Calculated properties

VCa₂N₃ (space group C2/c, No. 15), (001)-oriented surface, 17.2 Å thick film | PBE0 | ionization energy: 5.46 eV
SnMg₂Br₆ (space group C2/m, No. 12), two-dimensional structure, 2-layer | PBE0@PBE | ionization energy: 7.09 eV
SiGeO4 (space group P-421m), (100) surface, 4.4 Å film | HSE06@PBE | ionization energy: 9.25 eV
CdHgSTe (space group P3m1, No. 156), (112̄0)-oriented surface, 6.5 Å thick film | WC | ionization energy: 5.37 eV
As₂Se₃ (space group P2₁/c, No. 14), two-dimensional structure, 1 monolayer | HSE06@PBE | ionization energy: 5.69 eV
LiGaS2 (space group Pna21), (100) surface, 9.8 Å film | PBE+D3(BJ) | ionization energy: 6.09 eV
In₂TeSe (space group R3m, No. 160), two-dimensional structure, 1 monolayer | DFT (LDA) (remark: doubtful) | ionization energy: 5.81 eV
AlH₃ (space group Pnnm, No. 58), (010)-oriented surface, 11.0 Å thick film | HSE06+D3(BJ) | ionization energy: 6.96 eV